DFT results

crystal; symmetry; case; method; remark; result; measured
Sb; P4/mmm; -; hybrid DFT (HSE06); -; calculated bandgap energy 0.00 eV; Sb (amorphous): band gap = 0.1 eV
YNi2In; P63/mmc; -; hybrid DFT (HSE06); doubtful: it includes the strain energy of another functional's geometry; E_f -0.45 eV/atom; -
Ti2WPt; Fm-3m, cubic; -; EAM (force field); -; V/N 16.8 Å3/atom; -
InCu; P63/mmc, hexagonal; P = 5 GPa; DFT-LDA; -; lowest zone-centre optic mode frequency (negative when imaginary) 121.1 cm-1; -
YSeF; C2/m, monoclinic; -; r2SCAN+D3(BJ)-ATM; -; calculated bandgap energy 2.10 eV; -
Sn2Pt2S6TeSe; Cm, monoclinic; -; DFT-LDA; -; orientationally averaged effective hole mass (harmonic average) 0.710 mₑ; -
Sc2PbTiO6; R3, rhombohedral; +2.4% biaxial strain parallel to (0001); DFT (PBEsol); -; "strain energy Es 13.47 meV/atom; average of the two in-plane principal stresses (tension taken as positive) 7.241 GPa"; -
CsLuS2; P63/mmc, hexagonal; -; WC; -; calculated Eg (direct) 2.659 eV; -
BiTeF; P3m1, trigonal; uniaxial [11-20] strain of -0.8%; HSE06+D3; -; mean transverse strain ε_trans 1.468 %; -
NaVCl3; P63/mmc, hexagonal; -; DFT (PBEsol); "not the ground state; doubtful: it relaxed to a cell whose proportions differ from the given one's by over 8%"; largest atomic spin magnetic moment 1.995 μB; -
VFeF6; R-3, rhombohedral; +1% biaxial strain parallel to (0001); hybrid DFT (HSE06); -; "largest atomic spin magnetic moment 4.281 μB; strain energy Es 0.276 meV/atom; average of the two in-plane principal stresses (tension taken as positive) 0.397 GPa"; -
Ba2V3O9; P21; +1.5% uniaxial strain along [001]; r2SCAN+D3(BJ)-ATM; -; calculated bandgap energy 0.77 eV; -
orthorhombic LaYO3; Pnma; at 3 GPa; DFT (r2SCAN); -; "maximum distance from La to its first-shell neighbors 2.779 Å; volume strain εV -1.982 %"; -
Hf2CuAg; Cmm2, orthorhombic; -; hybrid DFT (HSE06); -; "DOS near EF (about ±0.4 eV) 0.434 states/eV per atom; mixing energy relative to HfCu and HfAg in the P4/nmm structure 12.13 meV/atom"; -
TaTi2N3; R32, rhombohedral; -; DFT (PBEsol); -; "lowest zone-centre optic mode frequency (negative when imaginary) 241.5 cm-1; phonon-limited basal-plane resistivity at 300 K 24.77 μΩ cm; c-axis electron-phonon resistivity at 300 K 43.61 μΩ cm; λ 0.550; electron MFP at 300 K 3.282 nm"; -
AuInSn; P42/mmc, tetragonal; -; PBEsol+D3; doubtful: it includes the strain energy of another functional's geometry; energy per atom referenced to the F-43m structure -9.84 meV/atom; -